Calculated properties

* OH-terminated disordered RuO2 layer on Ru(0001) at 3.8 OH/nm², modelling native ruthenium oxide, reaction Ru(EtCp)2 → C14H17Ru* + H* (by C-H scission; Ru(EtCp)2 = bis(ethylcyclopentadienyl)ruthenium) at a full inhibitor layer of butylphosphonic acid (bound by BuPO3H2 + OH* → PC4H10O3* + H2O; 3.8 per nm²), less one molecule per cell,, 1.57 nm² cell, gas at 10 Pa: transition-state theory on r2SCAN+rVV10 (remark: not checked against measurements; a higher saddle may lie on the way; an unconfirmed saddle; one patch of a glass that a learned potential made; the reference layer relaxed to a lower form; with estimated vibrations) log10 of the prefactor of the reaction from the adsorbed state in s⁻¹ (250 °C) 13.5, log10 of the rate constant of the reaction from the adsorbed state in s⁻¹ (250 °C) -5.3
* Co (0001), bare, reaction [C4H9S]* + CoCp2 → C5H5* + [C4H9S]Co(C5H5) (CoCp2 = bis(cyclopentadienyl)cobalt) at a full inhibitor layer of butanethiol (bound by BuSH → C4H9S* + ½ H2; 6.1 per nm²), less one molecule per cell,, 1.47 nm² cell, gas at 10 Pa: transition-state theory on r2SCAN+rVV10 (remark: not checked against measurements; a structure isn't fully relaxed; an inhibitor lifts off the surface, over an unknown barrier; from a constrained structure, not a true saddle; its electronic state is in doubt; with estimated vibrations) log10 of the prefactor of the reaction from the adsorbed state in s⁻¹ (250 °C) 11.2, log10 of the rate constant of the reaction from the adsorbed state in s⁻¹ (250 °C) -14.3
* amorphous MoO3 with 4.1 × 10¹⁴ OH/cm² (model of Mo native oxide), reaction [C6H6N]* + Ru(tmm)(CO)3 → [C6H6N]Ru(tmm)(CO)2* + CO (Ru(tmm)(CO)3 = tricarbonyl(trimethylenemethane)ruthenium) at a full inhibitor layer of aniline (bound by aniline + OH* → C6H6N* + H2O; 2.7 per nm²), less one molecule per cell,, 1.46 nm² cell, gas at 10 Pa: transition-state theory on r2SCAN+rVV10 (remark: not checked against measurements; a structure isn't fully relaxed; from a constrained structure, not a true saddle; one patch of a glass that a learned potential made; with estimated vibrations) log10 of the prefactor of the reaction from the adsorbed state in s⁻¹ (250 °C) 13.2, log10 of the rate constant of the reaction from the adsorbed state in s⁻¹ (250 °C) -7.3
* a-HfO2 with a surface OH coverage of 6.7 per nm², reaction O-H* + HfCl4 → O-HfCl3* + HCl at a full inhibitor layer of 1,2-ethanedithiol (bound by ethanedithiol + OH* → C2H5S2* + H2O; 3.3 per nm²), 1.19 nm² cell, gas at 10 Pa: transition-state theory on r2SCAN+rVV10 (remark: not checked against measurements; an unconfirmed saddle; one patch of a glass that a learned potential made; with estimated vibrations) log10 of the prefactor of the reaction from the adsorbed state in s⁻¹ (250 °C) 13.1, log10 of the rate constant of the reaction from the adsorbed state in s⁻¹ (250 °C) 1.5
* amorphous Al2O3 with 7.2 OH per nm², reaction [C2H5O]* + Mo(NtBu)2(NMe2)2 → NMe2* + [C2H5O]Mo(NtBu)2(NMe2) (Mo(NtBu)2(NMe2)2 = bis(tert-butylimido)bis(dimethylamido)molybdenum) at a full inhibitor layer of ethanol (bound by EtOH + OH* → C2H5O* + H2O; 5.4 per nm²), less one molecule per cell,, 1.11 nm² cell, gas at 10 Pa: transition-state theory on r2SCAN+rVV10 (remark: not checked against measurements; crowded by its periodic images; from a constrained structure, not a true saddle; one patch of a glass that a learned potential made; the constraint may raise the top; the slab has a lower form; with estimated vibrations) log10 of the prefactor of the reaction from the adsorbed state in s⁻¹ (250 °C) 10.2, log10 of the rate constant of the reaction from the adsorbed state in s⁻¹ (250 °C) -7.2
* Cu (111), bare, reaction [C4H9S]* + Ru(EtCp)(dmpd) → dmpd* + [C4H9S]Ru(EtCp) (Ru(EtCp)(dmpd) = (2,4-dimethylpentadienyl)(ethylcyclopentadienyl)ruthenium) at a full inhibitor layer of butanethiol (bound by BuSH → C4H9S* + ½ H2; 6.1 per nm²), 1.48 nm² cell, gas at 10 Pa: transition-state theory on r2SCAN+rVV10 (remark: not checked against measurements; a surface atom is drawn up, over an unknown barrier; an inhibitor lifts off the surface, over an unknown barrier; from a constrained structure, not a true saddle; its electronic state is in doubt; with estimated vibrations) log10 of the prefactor of the reaction from the adsorbed state in s⁻¹ (250 °C) 14.1, log10 of the rate constant of the reaction from the adsorbed state in s⁻¹ (250 °C) -36.5
* a-Si2N2O (NH2: 1.7 nm⁻², OH: 3.4 nm⁻², NH: 3.4 nm⁻²), reaction O-[C3H9Si]* + Ru(EtCp)2 → O-Ru(EtCp)* + [C3H9Si]EtCp (Ru(EtCp)2 = bis(ethylcyclopentadienyl)ruthenium) at a full inhibitor layer of (dimethylamino)trimethylsilane (bound by SiMe3(NMe2) + H* → SiC3H9* + C2H7N; 2.5 per nm²), less one molecule per cell,, 1.18 nm² cell, gas at 10 Pa: transition-state theory on r2SCAN+rVV10 (remark: not checked against measurements; a higher saddle may lie on the way; from a constrained structure, not a true saddle; its edge-sharing tetrahedra may be unusually reactive; one patch of a glass that a learned potential made; the slab has a lower form; with estimated vibrations) log10 of the prefactor of the reaction from the adsorbed state in s⁻¹ (250 °C) 12.8, log10 of the rate constant of the reaction from the adsorbed state in s⁻¹ (250 °C) -26.4
* methylated a-SiO2 (SiOCH model) with 2.8 Si-CH3 and 1.4 OH per nm², reaction O-[C3H9Si]* + Si(NCO)4 → O-Si(NCO)3* + [C3H9Si]NCO at a full inhibitor layer of (dimethylamino)trimethylsilane (bound by SiMe3(NMe2) + H* → SiC3H9* + C2H7N; 0.7 per nm²), 1.45 nm² cell, gas at 10 Pa: transition-state theory on r2SCAN+rVV10 (remark: not checked against measurements; one patch of a glass that a learned potential made; the slab may have a lower form; with estimated vibrations) log10 of the prefactor of the reaction from the adsorbed state in s⁻¹ (250 °C) 11.0, log10 of the rate constant of the reaction from the adsorbed state in s⁻¹ (250 °C) -11.0
* W (110), bare, reaction [C6H13S]* + HfCl4 → Cl* + [C6H13S]HfCl3 at a full inhibitor layer of hexanethiol (bound by HexSH → C6H13S* + ½ H2; 6.1 per nm²), 1.48 nm² cell, gas at 10 Pa: transition-state theory on r2SCAN+rVV10 (remark: not checked against measurements; a higher saddle may lie on the way; an unconfirmed saddle; with estimated vibrations) log10 of the prefactor of the reaction from the adsorbed state in s⁻¹ (250 °C) 11.3
* bare TiN(100) slab, reaction [C6H5O3P]H* + MoCl5 → [C6H5O3P]MoCl4* + HCl at a full inhibitor layer of phenylphosphonic acid (bound by PhPO3H2 → PC6H6O3* + ½ H2; 4.5 per nm²), less one molecule per cell,, 1.78 nm² cell, gas at 10 Pa: transition-state theory on r2SCAN+rVV10 (remark: not checked against measurements; an unconfirmed saddle; each molecule is taken to wait as the bound ion; the adsorbed precursor is ionized, so this holds only at about one per cell; with estimated vibrations) log10 of the prefactor of the reaction from the adsorbed state in s⁻¹ (400 °C) 10.8, log10 of the rate constant of the reaction from the adsorbed state in s⁻¹ (400 °C) -5.2
* Ge(100)-(2×1), with one H on each dimer atom, reaction MoO2Cl2 → MoO2Cl* + Cl*, 1.28 nm² cell, gas at 10 Pa: transition-state theory on r2SCAN+rVV10 (remark: this method missed its lab check on sticking probabilities; a lower path may exist; with estimated vibrations) log10 of the prefactor of the reaction from the adsorbed state in s⁻¹ (250 °C) 12.2, log10 of the rate constant of the reaction from the adsorbed state in s⁻¹ (250 °C) -4.5
* bare Ru(0001), reaction [C2H5O]* + RuCp2 → C5H5* + [C2H5O]Ru(C5H5) (RuCp2 = bis(cyclopentadienyl)ruthenium) at a full inhibitor layer of ethanol (bound by EtOH → C2H5O* + ½ H2; 5.7 per nm²), 1.57 nm² cell, gas at 10 Pa: transition-state theory on r2SCAN+rVV10 (remark: not checked against measurements; a lower path may exist; from a constrained structure, not a true saddle; with estimated vibrations) log10 of the prefactor of the reaction from the adsorbed state in s⁻¹ (250 °C) 12.1, log10 of the rate constant of the reaction from the adsorbed state in s⁻¹ (250 °C) -20.3
* bare Ir(111), reaction [C4H9S]* + MoO2Cl2 → Cl* + [C4H9S]MoO2Cl at a full inhibitor layer of butanethiol (bound by BuSH → C4H9S* + ½ H2; 5.7 per nm²), less one molecule per cell,, 1.59 nm² cell, gas at 10 Pa: transition-state theory on r2SCAN+rVV10 (remark: not checked against measurements; from a constrained structure, not a true saddle; the adsorbed precursor is ionized, so this holds only at about one per cell; the products lie above the transition state; the top may be a constrained point on the way into the layer; with estimated vibrations) log10 of the prefactor of the reaction from the adsorbed state in s⁻¹ (400 °C) 12.2, log10 of the rate constant of the reaction from the adsorbed state in s⁻¹ (400 °C) 7.2
* bare cubic TaN(100), distorted, reaction aniline → NHPh* + H* (by N-H scission, with the H going to the surface's N), 1.54 nm² cell, gas at 10 Pa: transition-state theory on r2SCAN+rVV10 (remark: this method missed its lab check on sticking probabilities; a structure isn't fully relaxed; the ideal slab's distortion is peculiar to this cell; with estimated vibrations) log10 of the prefactor of the reaction from the adsorbed state in s⁻¹ (250 °C) 13.8, log10 of the rate constant of the reaction from the adsorbed state in s⁻¹ (250 °C) 1.7
* hydroxylated wurtzite ZnO(0001) (5.6 bridging OH/nm²), reaction MoO2Cl2 → MoO2Cl* + Cl* at a full inhibitor layer of butanethiol (bound by BuSH + OH* → C4H9S* + H2O; 5.5 per nm²), 1.44 nm² cell, gas at 10 Pa: transition-state theory on r2SCAN+rVV10 (remark: not checked against measurements; from a constrained structure, not a true saddle; the inhibitors move aside, over an unknown barrier; the polar slab has an unscreened field; the top lies beyond the product, and no barrier on the way was located; with estimated vibrations) log10 of the prefactor of the reaction from the adsorbed state in s⁻¹ (400 °C) 11.1
* bare Rh(111), reaction HfCl4 → HfCl3* + Cl* at a full inhibitor layer of butanethiol (bound by BuSH → C4H9S* + ½ H2; 7.0 per nm²), 0.99 nm² cell, gas at 10 Pa: transition-state theory on r2SCAN+rVV10 (remark: not checked against measurements; a surface atom is drawn up, over an unknown barrier; from a constrained structure, not a true saddle; r2SCAN+rVV10's magnetism here may be an artefact; the top may be a constrained point on the way into the layer; with estimated vibrations) log10 of the prefactor of the reaction from the adsorbed state in s⁻¹ (250 °C) 12.1, log10 of the rate constant of the reaction from the adsorbed state in s⁻¹ (250 °C) -41.9
* Mo(110)-(2×1)-O (0.5 ML, threefold hollow sites), reaction [C6H6N]* + HfCl4 → Cl* + [C6H6N]HfCl3* at a full inhibitor layer of aniline (bound by aniline → C6H6N* + ½ H2; 3.9 per nm²), less one molecule per cell,, 1.82 nm² cell, gas at 10 Pa: transition-state theory on r2SCAN+rVV10 (remark: not checked against measurements; from a constrained structure, not a true saddle; the top may be a constrained point on the way into the layer; with estimated vibrations) log10 of the prefactor of the reaction from the adsorbed state in s⁻¹ (250 °C) 12.6, log10 of the rate constant of the reaction from the adsorbed state in s⁻¹ (250 °C) 5.9
* H-passivated Si(110) with a single H bonded to every outermost Si atom, reaction Si-H* + Si3H8 → Si-SiH2(SiH3)* + SiH4, 1.25 nm² cell, gas at 10 Pa: transition-state theory on r2SCAN+rVV10 (remark: this method missed its lab check on sticking probabilities; with estimated vibrations) log10 of the prefactor of the reaction from the adsorbed state in s⁻¹ (250 °C) 11.6, log10 of the rate constant of the reaction from the adsorbed state in s⁻¹ (250 °C) -11.1
* a-TiO2 with a surface OH coverage of 4.1 per nm², reaction Ru(acac)2(CO)2 → RuC12H14O6* (in which its C bonds to the surface's O; Ru(acac)2(CO)2 = bis(acetylacetonato)dicarbonylruthenium), 1.46 nm² cell, gas at 10 Pa: transition-state theory on r2SCAN+rVV10 (remark: this method missed its lab check on sticking probabilities; a lower, reacted state exists; one patch of a glass that a learned potential made; with estimated vibrations) log10 of the prefactor of the reaction from the adsorbed state in s⁻¹ (250 °C) 13.2, log10 of the rate constant of the reaction from the adsorbed state in s⁻¹ (250 °C) 2.3
* (0001)-oriented hexagonal La2O3 with a hydroxyl-terminated surface carrying 10.0 OH sites per nm², reaction [C4H9S]* + Ru(tmm)(CO)3 → [C4H9S]Ru(tmm)(CO)2* + CO (Ru(tmm)(CO)3 = tricarbonyl(trimethylenemethane)ruthenium) at a full inhibitor layer of butanethiol (bound by BuSH + OH* → C4H9S* + H2O; 5.8 per nm²), 1.20 nm² cell, gas at 10 Pa: transition-state theory on r2SCAN+rVV10 (remark: not checked against measurements; from a constrained structure, not a true saddle; the slab has a lower form; the surface has many forms, and lower ones may exist; with estimated vibrations) log10 of the prefactor of the reaction from the adsorbed state in s⁻¹ (250 °C) 12.3, log10 of the rate constant of the reaction from the adsorbed state in s⁻¹ (250 °C) -45.7
* wurtzite CoO(0001) with 5.7 bridging OH per nm² (a model of cobalt's native oxide), reaction Ru(tmm)(CO)3 → C7H5O3Ru* + H* (by C-H scission, and then H2O leaves to the gas; Ru(tmm)(CO)3 = tricarbonyl(trimethylenemethane)ruthenium) at a full inhibitor layer of 3-hexyne (bound by hexyne + H* → C6H11*; 2.8 per nm²), less one molecule per cell,, 1.40 nm² cell, gas at 10 Pa: transition-state theory on r2SCAN+rVV10 (remark: not checked against measurements; from a constrained structure, not a true saddle; the highest top is that of the by-product's leaving; the true top may be higher; with estimated vibrations) log10 of the prefactor of the reaction from the adsorbed state in s⁻¹ (250 °C) 12.9, log10 of the rate constant of the reaction from the adsorbed state in s⁻¹ (250 °C) -5.2
* bare C54-TiSi2(001), reaction MoO2Cl2 → MoOCl2* + O* at a full inhibitor layer of aniline (bound by aniline → C6H6N* + H*; 4.5 per nm²), 1.57 nm² cell, gas at 10 Pa: transition-state theory on r2SCAN+rVV10 (remark: not checked against measurements; from a constrained structure, not a true saddle; the slab has a lower form; the top may be a constrained point on the way into the layer; with estimated vibrations) log10 of the prefactor of the reaction from the adsorbed state in s⁻¹ (400 °C) 10.8, log10 of the rate constant of the reaction from the adsorbed state in s⁻¹ (400 °C) 2.6
* a-Si3N4 with an areal density of 4.3 per nm² for NH2 and 4.3 per nm² for NH, reaction N-H* + MoCp2H2 → N-MoH(C5H5)2* + H2 (MoCp2H2 = bis(cyclopentadienyl)dihydridomolybdenum) at a full inhibitor layer of acetic acid (bound by AcOH + NH2* → C2H3O2* + NH3; 4.3 per nm²), less one molecule per cell,, 1.16 nm² cell, gas at 10 Pa: transition-state theory on r2SCAN+rVV10 (remark: not checked against measurements; a structure isn't fully relaxed; from a constrained structure, not a true saddle; its edge-sharing tetrahedra may be unusually reactive; one patch of a glass that a learned potential made; the slab has a lower form; with estimated vibrations) log10 of the prefactor of the reaction from the adsorbed state in s⁻¹ (250 °C) 11.5, log10 of the rate constant of the reaction from the adsorbed state in s⁻¹ (250 °C) -19.7
* a-InGaZnO4 with a surface OH coverage of 6.9 per nm², reaction RuCp2 → Ru(C5H5)* + C5H5* (RuCp2 = bis(cyclopentadienyl)ruthenium), 1.16 nm² cell, gas at 10 Pa: transition-state theory on r2SCAN+rVV10 (remark: this method missed its lab check on sticking probabilities; one patch of a glass that a learned potential made; other bonds change too; the saddle may be that of another motion; the slab has a lower form; with estimated vibrations) log10 of the prefactor of the reaction from the adsorbed state in s⁻¹ (250 °C) 11.9, log10 of the rate constant of the reaction from the adsorbed state in s⁻¹ (250 °C) -11.3
* Si0.5Ge0.5(100)-(2×1), with one H on each dimer atom, reaction MoF6 → MoF5* + F* (opening one of the surface's Si-Ge bonds), 1.22 nm² cell, gas at 10 Pa: transition-state theory on r2SCAN+rVV10 (remark: this method missed its lab check on sticking probabilities; a spin crossing wasn't calculated; an electron probably moves on adsorption; from a constrained structure, not a true saddle; its electronic state is in doubt; one random arrangement of the alloy; the path was followed in a higher electronic state; with estimated vibrations) log10 of the prefactor of the reaction from the adsorbed state in s⁻¹ (250 °C) 11.0, log10 of the rate constant of the reaction from the adsorbed state in s⁻¹ (250 °C) 3.3
* bare NiAl(110) slab, reaction [C6H6N]* + Ru(EtCp)2 → EtCp* + [C6H6N]Ru(EtCp) (Ru(EtCp)2 = bis(ethylcyclopentadienyl)ruthenium) at a full inhibitor layer of aniline (bound by aniline → C6H6N* + ½ H2; 4.3 per nm²), less one molecule per cell,, 0.92 nm² cell, gas at 10 Pa: transition-state theory on r2SCAN+rVV10 (remark: not checked against measurements; a higher saddle may lie on the way; a lower path may exist; crowded by its periodic images; from a constrained structure, not a true saddle; with estimated vibrations) log10 of the prefactor of the reaction from the adsorbed state in s⁻¹ (250 °C) 14.0, log10 of the rate constant of the reaction from the adsorbed state in s⁻¹ (250 °C) -25.2